r²SCAN predicts that AgCo2Al3 [P4/mmm] has an electronic density of states near the Fermi level (within about 0.2 eV) of 0.479 states/eV per atom, a Voigt–Reuss–Hill shear modulus of 72.11 GPa, a VRH Young's modulus of 186.6 GPa, a C<sub>11</sub> of 281.3 GPa, a C<sub>12</sub> of 80.96 GPa and a C<sub>13</sub> of 128.7 GPa.